Computed values

NbMnPd$_{14}$ (P4/mmm), neutral Pd-site vacancy (site 3 of 5), 32-atom supercell; r²SCAN+rVV10; D(E) averaged from about 0.4 eV below to about 0.4 eV above E$_{F}$ 0.933 states/eV per atom; DOS spin polarization near E$_{F}$ -6.70 %; net spin magnetization integrated over the cell 9.935 Bohr magnetons; largest local spin magnetic moment μ$_{spin}$ 4.255 Bohr magnetons
SrPt$_{2}$Zn$_{3}$ (P6/mmm); HSE06; D(E) averaged from about 0.4 eV below to about 0.4 eV above E$_{F}$ 0.318 states/eV per atom